{"compound": "SnGe7", "space_group": "P3m1", "system": "biaxial ε_∥ = +3%, (0001) plane", "method": "SevenNet-0 (machine-learned potential)", "energy relative to the unstrained cell [meV/atom]": 7.316, "mean in-plane stress, positive in tension [GPa]": 1.585}